[PBEsol on HSE06 geometries] zinc-blende GaAs (space group F-43m, No. 216), Ta interstitial (Taᵢ), charge +1, spin 1, about C3v symmetry, nucleus: As with 4 Ga at 2.45 to 2.59 Å and 1 Ta at 2.89 Å, 2.89 Å from the atom with the most spin, mean of 3 alike (remark: the isotropic part lacks core polarization; in a test radical the isotropic part was over 25% off the all-electron value): ⁷⁵As isotropic hyperfine coupling constant a_iso = -11.1 MHz, b(⁷⁵As) (anisotropic hf term, A∥ = a + 2b) = 7.02 MHz